Calculated properties

| compound | symmetry | system | theory | net Bader charge of palladium [e] | closest Pd-Si contact [Å] | expansion perpendicular to the sheet [Å] |
|---|---|---|---|---|---|---|
| molybdenum disilicide | I4/mmm, tetragonal | (001) cleavage with Pd replacing Mo atoms at the fracture plane, C11b structure, 2.44 Pd per nm² or 1 per 4 primitive cells of the plane, neutral cell, cut between atomic planes 1.33 Å apart, with Si outermost on both sides, with Pd in the crystal before cleaving | DFT-r2SCAN | -0.66 | 2.623 | 0.01 |